MgCdCu3Al (space group P63mc) by HSE06 hybrid DFT → formation enthalpy -0.20 eV atom⁻¹
Mg2GdPd (space group I4/mmm) by DFT (PBEsol) → formation enthalpy -0.26 eV atom⁻¹
CrCu5As (space group P4/mmm) by r2SCAN meta-GGA (remark: not the ground state; doubtful: it includes the strain energy of another functional's geometry) → formation enthalpy 0.18 eV atom⁻¹
Mn4Fe3Pd (space group Fmmm) by DFT (PBEsol) → formation enthalpy 0.21 eV atom⁻¹
CaSn2Bi2 (space group P63/mmc) by DFT-LDA → formation enthalpy -0.20 eV atom⁻¹
Hg2Cd2S3Se (space group P4/mmm) by r2SCAN meta-GGA (remark: doubtful) → formation enthalpy -0.37 eV atom⁻¹
MnRu5Sn6 (space group C2/m) by DFT (PBEsol) → formation enthalpy -0.05 eV atom⁻¹
NbMnAl (space group P63/mmc) by DFT (PBEsol) → formation enthalpy -0.17 eV atom⁻¹
Ni5GeS2 (space group I4/mmm) by r2SCAN+rVV10 → formation enthalpy -0.42 eV atom⁻¹
wurtzite HgTe (space group P63mc) by AM05 → formation enthalpy -0.18 eV atom⁻¹; vs measured: HgTe (F-43m): formation enthalpy = -7.6 kcal/mol, or -0.165 eV/atom (298 K)
Pt4Al (space group I4/m) by AM05 (remark: doubtful: it includes the strain energy of another functional's geometry) → formation enthalpy -0.46 eV atom⁻¹
CsYS2 (space group R-3m) by LAK → formation enthalpy -2.19 eV atom⁻¹